r2SCAN+U predicts that BaCoO2Cl (Cmcm) has a largest on-site spin moment (sphere-integrated) of 1.73 Bohr magnetons.
r2SCAN predicts that GdCuPb (P63/mmc) has a largest on-site spin moment (sphere-integrated) of 7.19 Bohr magnetons and an energy of the most stable non-altermagnetic spin configuration with respect to the most stable altermagnetic one of -27 meV per magnetic atom.
r2SCAN gives NbMn2Pd8 (C2/m) a largest on-site spin moment (sphere-integrated) of 4.14 Bohr magnetons.
r2SCAN+U gives Fe3B7O13I (R3c) a largest on-site spin moment (sphere-integrated) of 3.40 Bohr magnetons, an average spin splitting in the highest 1 eV of occupied states of 0.016 eV, an average spin splitting in the lowest 1 eV of unoccupied states of 0.009 eV and an energy of the most stable non-altermagnetic spin configuration with respect to the most stable altermagnetic one of 3.9 meV per magnetic atom.
r2SCAN predicts that Zr2Mn3Fe (C2) has a largest on-site spin moment (sphere-integrated) of 3.11 Bohr magnetons.
r2SCAN+U predicts that NiSc2SnO6 (R3) has a largest on-site spin moment (sphere-integrated) of 1.71 Bohr magnetons.
r2SCAN+rVV10 predicts that Ba3InN (C2/m) has a largest on-site spin moment (sphere-integrated) of 0.54 Bohr magnetons.
r2SCAN+rVV10 predicts that Ca2CoIr (R3m) has a largest on-site spin moment (sphere-integrated) of 1.57 Bohr magnetons.
r2SCAN+U predicts that CrMoO4Cl (C2/m) has a largest on-site spin moment (sphere-integrated) of 2.40 Bohr magnetons.
r2SCAN predicts that NbV2Se4 (C2/m) has a largest on-site spin moment (sphere-integrated) of 1.98 Bohr magnetons.
r2SCAN gives SrYNiSe3 (C2/m) a largest on-site spin moment (sphere-integrated) of 0.86 Bohr magnetons.
r2SCAN+U gives ZrV(PO4)2 (C2/m) a largest on-site spin moment (sphere-integrated) of 2.22 Bohr magnetons.